Calculated properties

Compound	Space group	Case	Theory	Compression modulus [GPa]
HfTaC2	P4/mmm, no. 123	-	AM05	302
SrSn3	Pm-3m	on the lattice of SrPb3	PBEsol	30